Calculations on an O atom (bonded to 2 Si at 1.63 Å with an angle of 129°; 6.0 Å into the amorphous SiO2 from the interface) in a stack of amorphous HfO2 on amorphous SiO2 with PBEsol ΔSCF on HSE06 geometries (remark: atoms' shifts narrowly missed their lab check; one small model of the interface; includes this model's interface dipole) yield a core-level O 1s binding-energy shift (relative to the mean line inside the amorphous HfO2) of 1.60 eV, an initial-state part of the O 1s shift (relative to the mean line inside the amorphous HfO2) of 0.07 eV and a final-state (screening) part of the O 1s shift (relative to the mean line inside the amorphous HfO2) of 1.53 eV.